rev-vdW-DF2 predicts that PF₃ adsorbate on RuSi(110) in the CsCl structure, terminated by both Ru and Si, carrying 12.3 preadsorbed Si per nm² (cell cross-section 0.97 nm^2) has a net QTAIM charge on the adsorbate of -1.24 e, a work-function difference between the surface with and without the adsorbate of 0.51 eV and a harmonic ν_max of the adsorbate of 818 cm-1. r2SCAN gives a Zn atom (bonded to 4 O; 2.60 Å from the defect) at interstitial H (charge -1; as a hydroxyl; nearest metals Ga at 2.3 Å, Zn at 2.4 Å, Zn at 2.6 Å, Zn at 2.7 Å and Zn at 3.0 Å) in gallium zinc oxide (amorphous, 1 Ga per 2 Zn) (remark: not checked against measurements; a learned potential made the glass; metals trap two of the electrons, and in HSE06 such forms are almost never as stable as charge +1; includes a lasting rearrangement of the glass; without the cell's charged background, about 0.2 eV higher per unit of positive charge; with the core hole its sign may differ) an initial-state Zn 1s binding energy relative to the average for zinc in the defect-free film of 0.17 eV and an initial-state ΔBE(Zn 1s) vs. the same atom without the defect of 0.29 eV. rev-vdW-DF2 gives an ordered monolayer of the amine C4H11N (R-NH2 → RNH2*, R = butyl) on bare β-Mo₂N(001) (2-molecule cell, 3.69 molecules/nm²) (remark: r2SCAN+rVV10's magnetism here may be an artefact) a number of tail bonds in the gauche conformation of 0 per cell, a mean count of surface attachment bonds of 1 per molecule and an average N–Mo bond length (molecule–surface) of 2.29 Å. r2SCAN+rVV10 predicts that a freestanding (100)-oriented ZrO₂ thin film 6 cation layers thick, cut from the ferroelectric orthorhombic Pca2_1 phase (polar axis c, 1×2 cell, bare, doped with 1 N for O and 1 F for O per 51 Å² cell, dopants in the outermost cation layer) (remark: not checked against measurements; the k-mesh can miss a band edge) has a depth of the valence band maximum below the vacuum level of the face near the dopants of 7.04 eV, an IE (face away from the dopants) of 7.44 eV, a dopant-side electron affinity of 3.32 eV, an EA (far face) of 3.73 eV and a calculated electronic band gap (counting any surface states) of 3.72 eV. DD-PBE0 + transition-state theory with r2SCAN prefactors predicts that interstitial H in amorphous Sn-Zn oxide (Sn:Zn = 1:2) (mean over samples) (remark: a learned potential made the glass; the activation energy is too high, to judge by measurements on In-Ga-Zn oxides) has a common logarithm of the defect's diffusion coefficient in cm² s⁻¹, charge state +1, 100 °C of -16.8, a common logarithm of the defect's diffusion coefficient in cm² s⁻¹, charge state +1, 200 °C of -13.6, a common logarithm of the defect's diffusion coefficient in cm² s⁻¹, charge state +1, 300 °C of -11.5 and a common logarithm of the defect's diffusion coefficient in cm² s⁻¹, charge state +1, 400 °C of -10.0. r2SCAN predicts that IrO₂ in #136 (rutile-type, (001)[010] shear, all other stress components relaxed) (remark: run without spin, though a magnetic state lies lower at the highest stress) has a d(Ir–O) of the most stretched bond at shear strain γ = 35.9% of 2.097 Å, a d(Ir–O) of the most stretched bond at shear strain γ = 36.8% of 2.088 Å and a d(Ir–O) of the most stretched bond at shear strain γ = 38.5% of 2.073 Å. rev-vdW-DF2 predicts that the reaction 3 Mo((CH3)3CN)2(N(CH3)2)2(g) + 5 SiCl4(g) → Mo3Si(s) + 6 CH3C(CH2)CH3(g) + 6 CH3NCH2(g) + 4 SiCl2(g) + 3 N2(g) + 12 HCl(g) (remark: this method missed its lab check, putting depositions too far uphill) has a ΔEel for the reaction of 25.45 eV, a reaction Gibbs energy at 200 °C with all gaseous species at partial pressures of 1 bar of 5.87 eV, a reaction Gibbs energy at 300 °C with all gaseous species at partial pressures of 1 bar of 2.30 eV and a reaction Gibbs energy at 400 °C with all gaseous species at partial pressures of 1 bar of -1.27 eV. r2SCAN ΔSCF on HSE06 geometries gives an O atom (bonded to 2 Si at 1.62 to 1.64 Å with an angle of 154°; 1.9 Å from the defect's centre; 1.0 Å into the amorphous SiO2 from the interface) at a Si vacancy (charge 0; 0.9 Å into the Si from the interface) in a stack of SiO₂ layer on the (111) surface of silicon (remark: atoms' shifts narrowly missed their lab check; one small model of the interface) a defect-induced shift in the O 1s binding energy of the same atom of 0.13 eV. LAK on r2SCAN geometries gives an O atom (neighbours Ga at 1.84 Å (which has 4 O), Ga at 1.85 Å (3 O), Zn at 1.95 Å (4 O); 2.91 Å from the defect) at an O vacancy with one H 2.5 Å away (charge 0; as H on metal; the missing O was bonded to 1 In, 1 Ga and 2 Zn; the metals nearest to the vacant site are Ga at 1.8 Å, Zn at 2.1 Å, In at 2.4 Å, Zn at 2.5 Å and Ga at 3.3 Å) in amorphous indium gallium zinc oxide with an atomic ratio of In:Ga:Zn = 1:1:4 (remark: a learned potential made the glass; this form is never the stable one in HSE06) an integrated s spin density within the atom's PAW sphere of 0.003 electrons and a spin-up minus spin-down p occupancy of the atom's PAW sphere of 0.061 electrons. rev-vdW-DF2 predicts that the reaction Ru(PhEt)(chd)* + O* → Ru(cyclo[CH2CHCHCHCHCH])(PhEt)* + OH* on Ru(10-15) precovered with 5.9 O per nm² (1.69 nm² cell, PhEt: ethylbenzene, chd: 1,3-cyclohexadiene) (remark: this method missed its lab check on clean surfaces' barriers; a bond is so stretched that an adsorbate may be little more than its pieces; the layer rearranges into a higher form than its reference, and a lower one may exist; the barrier may be far too high, as the path may not begin at the reactant's lowest pose; the search may have missed a lower arrangement of the layer; a lower path, on which other bonds change too, may exist; only an estimate, as no saddle converged) has an activation barrier from reactants adsorbed at infinite separation of 1.31 eV. TASK gives interstitial H near the interface of HfO2/SiO2 on Si0.5Ge0.5(001) strained to Si (0.6 Å into the amorphous SiO2 from interface 1, the upper (001) face of Si0.5Ge0.5 against SiO2, bonded to 1 Ge + 1 Si at charge +1, bonded to 1 Si at charge -1) (remark: one site in one model; its rebonding leaves an atom further out short of a bond; its depth differs with its charge; the same calculation in HSE06 missed its lab check) an effective Hubbard correlation energy U of the defect at charge 0 of -0.02 eV. HSE06 (partly with r2SCAN force constants) + T-matrix and Boltzmann transport predicts that an As dopant on an O site (As_O) in α-Ga₂O₃ (q = +5, As relaxed off-site to a vacancy–interstitial-like geometry, no electron–phonon scattering, defect density 1e20 cm⁻³) (remark: the same calculation in r2SCAN missed its lab check on dopants that give free carriers; rough, as a distortion around the defect is nearly unstable) has a mean rate of pure mass-difference scattering of phonons by defects at 1.5 THz of 0.18 ns⁻¹, a mean rate of pure mass-difference scattering of phonons by defects at 2 THz of 0.62 ns⁻¹, a mean rate of pure mass-difference scattering of phonons by defects at 3 THz of 4.1 ns⁻¹, a mean rate of pure mass-difference scattering of phonons by defects at 4 THz of 9.6 ns⁻¹, a mean rate of pure mass-difference scattering of phonons by defects at 6 THz of 16 ns⁻¹ and a mean rate of pure mass-difference scattering of phonons by defects at 8 THz of 18 ns⁻¹. ωB97M-V/SMD//B3LYP-D4 gives the breaking of the Sn-O bond by H₃PO₄(aq) in tin silicate modeled as the cluster Sn(OH)₃-OSi(OH)₃ (microsolvated by 3 extra waters, 1 mol/L etchant, metal binds the entering ligand first) (remark: this method missed its lab check; includes the metal's uptake of water; the metal may hold too few waters; forms with a further bridge, which can be much lower, were left out) a ΔGRC relative to isolated reactants (T = 25 °C) of -44.6 kJ/mol, a Gibbs free energy difference ΔG at 25 °C of transition state 1 (Sn-O formation accompanied by H transfer) with respect to the sum of the isolated reactants of -10.5 kJ/mol and a ΔGPC relative to isolated reactants (T = 25 °C) of -63.6 kJ/mol. ωB97M-V/SMD//B3LYP-D4 gives Si-Si bond oxidation by H₂O₂ in water (silicon cluster model Si(OH)₃-SiH₂OH) (microsolvated by 3 additional H2O, c(etchant) = 1 mol/L, oxidation in multiple steps) (remark: this method missed its lab check) a ΔGRC relative to isolated reactants (T = 25 °C) of 14.6 kJ/mol, a Gibbs free energy of the first transition state (Si-O bond formation and 2 H transfers) relative to the separated reactants at 25 °C of 76.1 kJ/mol, a Gibbs free energy of the first intermediate (adduct) relative to the separated reactants at 25 °C of 68.1 kJ/mol, a Gibbs free energy change from the separated reactants to the second intermediate, an adduct, at 25 °C of 50.7 kJ/mol, a Gibbs energy of the third transition state relative to the separated reactants (Si-O forms, Si-Si breaks, O-O breaks and 2 H transfers, 25 °C) of 96.5 kJ/mol and a ΔGPC relative to isolated reactants (T = 25 °C) of -574.1 kJ/mol. HSE06 on r2SCAN+rVV10 geometries predicts that a freestanding (100)-oriented Hf₀.₅Zr₀.₅O₂ thin film 6 cation layers thick, cut from the ferroelectric orthorhombic Pca2_1 phase (c-axis polarization, plane-by-plane Hf/Zr alternation, top and bottom each with 2 NH in place of O per 26 Å² cell) (remark: not checked against measurements; the bare film is only metastable; sensitive to the arrangement of H) has an ionisation energy change ΔIE from the bare film (bulk band-edge reference, two-face average) of -2.08 eV. r2SCAN predicts that a Be dopant on a C site (Be_C) in 4H-SiC in #186 (4H polytype, charge +2, on the C site with 4 Si at 1.89 Å, atom: Si with 3 C at 1.86 to 2.10 Å and 1 Be at 2.44 Å, 1.8 Å from the defect) has a ground-state Bader charge of Si of 1.90 e and a Δq_Bader(Si) relative to the pristine bulk of -0.83 e.